DFT results

When adsorbed H atom on C₆H₆-precovered Ru(0001), C₆H₆ precoverage 1.3 × 10¹⁴ cm⁻² (1.59 nm² cell) is calculated with rev-vdW-DF2, the shortest H-Ru distance (adsorbate H, surface Ru) is 1.89 Å.